HSE06 ΔSCF gives an added Se atom (bonded to 2 Si at 2.22 Å with an angle of 105°; 2.1 Å into the amorphous SiO2 from the interface) at an N dangling bond (backed by two Si) with Se in place of the N (charge 0; 2.1 Å into the amorphous SiO2 from the interface) in a stack of nitrided SiO2 on (001) silicon (remark: atoms' shifts narrowly missed their lab check; one small model of the interface) a difference of the Se 3d binding energy from that of gaseous H2Se (the solid's counted from the valence band maximum of Si, and the gas's from the vacuum level) of -8.19 eV.